Within r2SCAN+rVV10, Li(100) [Im-3m] on a MnPt(110) [P4/mmm] substrate, lattice match 4 is found to have a work per unit area to separate the interface into two free surfaces of 2.57 J/m², a shortest interfacial contact distance of 2.59 Å and a ΔΦ (film relative to the substrate) of -1.54 eV.
ScRh3(111) [Pm-3m] on an AgCoO2(0001) [P6_3/mmc] substrate was studied in r2SCAN+rVV10 (remark: this method failed a lab check: work of separation), where its work per unit area to separate the interface into two free surfaces equals 2.61 J/m².
Within r2SCAN+rVV10, Im-3m Li(110) on Pm-3m TbZn(110) is found to have a work per unit area to separate the interface into two free surfaces of 1.48 J/m², a shortest interfacial contact distance of 2.78 Å and a ΔΦ (film relative to the substrate) of -0.460 eV.
Within r2SCAN+rVV10, Fe(110) [Im-3m] on a NiS(11-20) [R3m] substrate is found to have a work per unit area to separate the interface into two free surfaces of 3.13 J/m², a shortest interfacial contact distance of 2.25 Å and a ΔΦ (film relative to the substrate) of -0.614 eV.
TaN(10-11) [P-6m2] on a BaSe3(100) [P-42_1m] substrate, lattice match 3 was studied in r2SCAN+rVV10 (remark: this method failed a lab check: work of separation), where its work per unit area to separate the interface into two free surfaces equals 3.45 J/m².
Within r2SCAN+rVV10, Ca3Ti2O7(100) [Cmc2_1] on a ZnSe(110) [F-43m] substrate, lattice match 2 is found to have a work per unit area to separate the interface into two free surfaces of 0.715 J/m², a shortest interfacial contact distance of 2.02 Å and an interface dipole Δ of -3.02 eV.
Mo5Si3(101) [I4/mcm] on a WC(11-20) [P-6m2] substrate was studied in r2SCAN+rVV10, where its work per unit area to separate the interface into two free surfaces equals 5.12 J/m², its shortest interfacial contact distance equals 2.10 Å and its ΔΦ (film relative to the substrate) equals -0.340 eV.
Within r2SCAN+rVV10, I-42d ZnSnP2(110) on Pm-3m BaSnO3(110) is found to have a work per unit area to separate the interface into two free surfaces of 1.50 J/m², a shortest interfacial contact distance of 2.14 Å and an interface dipole Δ of 0.684 eV.
Within r2SCAN+rVV10, Fm-3m Pt(100) on I4/mmm Ca2ZnN2(001) (remark: this method failed a lab check: work of separation) is found to have a work per unit area to separate the interface into two free surfaces of 2.03 J/m².
Within r2SCAN+rVV10, AgYTe2(101) [P-42_1m] on an Ag2O3(110) [Fdd2] substrate is found to have a work per unit area to separate the interface into two free surfaces of 3.44 J/m², a shortest interfacial contact distance of 1.95 Å and an interface dipole Δ of -1.04 eV.
ZrN(100) [Fm-3m] on a CoSi2(111) [Fm-3m] substrate, lattice match 2 was studied in r2SCAN+rVV10, where its work per unit area to separate the interface into two free surfaces equals 2.53 J/m², its shortest interfacial contact distance equals 2.12 Å and its ΔΦ (film relative to the substrate) equals -3.08 eV.
Within r2SCAN+rVV10, Ca2ZnN2(001) [I4/mmm] on a ScTaO4(010) [P2/c] substrate is found to have a work per unit area to separate the interface into two free surfaces of 1.57 J/m², a shortest interfacial contact distance of 2.18 Å and an interface dipole Δ of -2.09 eV.